Formula  Symmetry  System  Functional  Remark  Effective mass of electrons [mₑ]  experiment
SrAuSe2  C2/m, monoclinic  -  MGGAC  -  0.24  -
higher manganese silicide Mn4Si7  -  ε = +1.6% along [001], all other strain components zero  TM  doubtful  1.87  -
Hf2GeSiO8  P2/m, monoclinic  in the Hf2SnSiO8 lattice  MS1  -  0.40  -
BI3  P63/m, hexagonal  at a pressure of 2 GPa  rev-vdW-DF2  -  0.98  -
cinnabar-type HgSe  -  under +2.4% shear between [11-20] and [1-100]  rev-vdW-DF2  -  1.22  unstrained HgSe (zinc blende, F-43m): electron mass = 0.03 m_e
SrMoO4  I4/mcm, tetragonal  -  vdW-DF  -  1.18  -
BaSiO3  R-3m  -1.5% biaxial strain in the (0001) plane  DFT-PBEsol  -  0.43  -
chalcopyrite AgGaS2  -  (100)-plane biaxial strain: +3.6%  vdW-DF-C09  -  0.13  -
Ca2ScBiO6  Fm-3m  -  DFT-PBEsol  doubtful  0.51  -
CuInSi2O6  R3  +1% biaxial strain in the (0001) plane, other dimensions held  DFT-r2SCAN  -  0.37  -
C4H12Br6O4Ta2  P-1, triclinic  at a pressure of 0.5 GPa  r2SCAN+D3(BJ)-ATM+SOC  doubtful  8.21  -
Ag2GeS3  Cc, monoclinic  (001)-plane biaxial strain: -3%  DFT-r2SCAN  -  0.16  -
AlN  F-43m, cubic  under +3% shear between [110] and [001]  DFT-HSE06  doubtful  0.36  -
NaSr4Ta3O12  Im-3m  -  DFT-PBEsol  -  0.72  -
K2PdS2  Pbam, orthorhombic  -  LDA (VWN)  -  0.75  -
Cd2ZnWO6  P21/c, monoclinic  under +1.5% shear between [001] and [010]  DFT-r2SCAN  -  0.78  -